{"formula": "Ni5Ir5La2", "sg": "No. 47", "case": "Ag replacing Ir (next to 4 Ir and 4 Ni), 20% Ag doping", "xc": "r2SCAN-L", "density of states within about 0.4 eV of the Fermi level [states/eV per atom]": 1.040}
{"formula": "AlNiRuMg", "sg": "No. 216", "case": "neutral Mg-on-Ni antisite, cell size N_atoms = 32", "xc": "mBEEF", "density of states within about 0.4 eV of the Fermi level [states/eV per atom]": 0.361}
{"formula": "RuB2 (ruthenium diboride)", "sg": "No. 59", "case": "C replacing B, site fraction 1/16", "xc": "BEEF-vdW", "density of states within about 0.4 eV of the Fermi level [states/eV per atom]": 0.276}
{"formula": "In3Te4", "sg": "R-3m", "xc": "rVV10", "density of states within about 0.4 eV of the Fermi level [states/eV per atom]": 0.311}